DFT results

CCSD(T)//ωB97X-D3(BJ) gives the gas-phase dissociative ionization e⁻ + Al(SiH3) → Al + SiH3⁺ + 2 e⁻ (remark: not checked against measurements) a reaction threshold energy from thermochemistry at 0 K of 10.52 eV.
HSE06//r2SCAN+rVV10 gives Si0.5Ge0.5(100)-(2×1), with one H on each dimer atom, after adsorbing 3.3 O per nm² (1.23 nm² cell) (remark: a rebuilt layer, which a real surface needn't reach; one random arrangement of the alloy; r2SCAN+rVV10 missed its lab check on level shifts) an energy of the slab's highest occupied electronic state, with the vacuum level at zero of -5.32 eV and a LUMO energy of the slab with respect to the vacuum level of -3.33 eV.